hydroxylated monoclinic HfO2(-111), with 2.3 terminal OH, 2.3 bridging OH and 2.3 H2O per nm², surface Hf atom (bonded to 6 O, and to O of the adsorbate; 2.0 Å below the adsorbate-free surface's top heavy atom) beside intact adsorbed MoO2Cl2, coverage 0.76 per nm² by HSE06 ΔSCF on r2SCAN+rVV10 geometries (remark: its lab check passed, but had no case like this; a bond of the surface opens; less sure for a transition metal in a compound) => core-level Hf 4f7/2 binding-energy shift (relative to the substrate's own line) 0.25 eV